With RPBE//rev-vdW-DF2, we obtain for the reaction Mo(NH)Br3* → MoBr3* + NH* on Mo/N-terminated β-Mo2N(001) (remark: the program warned about an electronic state; a reactant or product has no intact minimum) an E_TS − E_IS, with the adsorbed reactant as initial state of 1.32 eV.
Calculations on the elementary step cyclo[CH(CH₂CH₃)CH₂CH₂CH₂CH₂]* → cyclo[C(CH₂CH₃)CH₂CH₂CH₂CH₂]* + H* on the Mo(110) surface with r2SCAN+rVV10//rev-vdW-DF2 (remark: the same calculation in rev-vdW-DF2 missed its lab check) yield an E_TS − E_IS, with the adsorbed reactant as initial state of 0.78 eV and a transition-state energy relative to the gas-phase reactant of -0.11 eV.
With optB88-vdW//rev-vdW-DF2, we obtain for the reaction CH2CN* → CHCN* + H* on Cu(111) (remark: the same calculation in rev-vdW-DF2 missed its lab check) an E_TS − E_IS, with the adsorbed reactant as initial state of 1.54 eV.
Calculations on the reaction Ir(C2H4)2(Cp)* → Ir(cyclo[CCHCHCHCH])(C2H4)2* + H* on Al/Ir-terminated IrAl(110) with r2SCAN+rVV10//rev-vdW-DF2 (remark: the same calculation in rev-vdW-DF2 missed its lab check) yield an E_TS − E_IS, with the adsorbed reactant as initial state of 0.04 eV and a transition-state energy relative to the gas-phase reactant of -0.81 eV.
Calculations on *CH₂ → *CH + *H over Ru(0001) with r2SCAN+rVV10//rev-vdW-DF2 (remark: the same calculation in rev-vdW-DF2 missed its lab check) yield an E_TS − E_IS, with the adsorbed reactant as initial state of 0.06 eV.
Calculations on the reaction AlH3(N(CH3)3)* → AlH3* + N(CH3)3* on Al/Ni-terminated NiAl(110) precovered with 6.4 Cl per nm² (in-plane cell area 0.94 nm²) with r2SCAN+rVV10//rev-vdW-DF2 (remark: the same calculation in rev-vdW-DF2 missed its lab check on clean surfaces' barriers; the layer rearranges into a higher form than its reference, and a lower one may exist; the search may have missed a lower arrangement of the layer; only an estimate, as no saddle converged) yield an E_TS − E_IS, with the adsorbed reactant as initial state of 1.61 eV.
With RPBE//rev-vdW-DF2, we obtain for the reaction Al(CH3CH(CH2)CH3)F* → AlF* + CH3CH(CH2)CH3* on Al/Rh-terminated RhAl(110) an E_TS − E_IS, with the adsorbed reactant as initial state of 0.84 eV.
With RPBE//rev-vdW-DF2, we obtain for the decomposition of chemisorbed or physisorbed CH₃NH to surface-bound CH₂NH and H on Co/Si-terminated CoSi₂(110) an E_TS − E_IS, with the adsorbed reactant as initial state of 1.08 eV.
Calculations on the reaction SiCl2N(C(CH3)(NCH3))(CH3)* → SiClN(C(CH3)(NCH3))(CH3)* + Cl* on Si-terminated IrSi(011) (axes b < a < c) with RPBE//rev-vdW-DF2 yield an E_TS − E_IS, with the adsorbed reactant as initial state of 0.10 eV.
With RPBE//rev-vdW-DF2, we obtain for *SiHCl₂ → *SiCl₂ + *H over Rh(211) (remark: the saddle is mainly another motion than the bond's breaking) an E_TS − E_IS, with the adsorbed reactant as initial state of 0.31 eV.
Calculations on C₂H₆* dissociation to 2 CH₃* on Ir(111) with optB88-vdW//rev-vdW-DF2 (remark: the same calculation in rev-vdW-DF2 missed its lab check; only an estimate, as no saddle converged) yield an E_TS − E_IS, with the adsorbed reactant as initial state of 1.76 eV and a transition-state energy relative to the gas-phase reactant of 1.44 eV.
Calculations on the reaction Ti(N(CH3)2)* → Ti(CH3NCH2)* + H* on Si-terminated C54-TiSi2(111) with r2SCAN+rVV10//rev-vdW-DF2 (remark: the same calculation in rev-vdW-DF2 missed its lab check; the barrier may be too low, as DFT didn't follow the whole path) yield an E_TS − E_IS, with the adsorbed reactant as initial state of 1.11 eV.